Simulation summary

We ran HSE06 (relaxed in HSE06) on Cl on O's site in amorphous InGaZnO4 (cooled at 270 K/ps) (at an O site originally bonded to Zn at 1.87 Å, Zn at 1.98 Å, In at 2.08 Å, In at 2.22 Å) (remark: a learned potential made the glass; not checked against measurements; one site in one model; includes a lasting rearrangement of the glass) and found that its transition level below conduction band (+1/-1) is -0.24 eV.